According to ωB97M-V//r²SCAN+rVV10, the reaction [C2H3O2]* + MoO2Br2 → Br* + [C2H3O2]MoO2Br at a full inhibitor layer of acetic acid (bound by AcOH + OH* → C2H3O2* + H2O; 3.4 per nm²), less one molecule per cell, on amorphous SiO2 with 4.1 OH per nm² (1.45 nm² cell) (remark: not checked against measurements; one patch of a glass that a learned potential made; the slab has a lower form) has a transition-state energy (relative to the separated reactants) of 1.02 eV, an activation barrier (from the adsorbed state) of 1.91 eV, a reaction energy (from the separated reactants to the adsorbed products) of -0.28 eV and a reaction energy (from the separated reactants to the separated products) of 0.47 eV.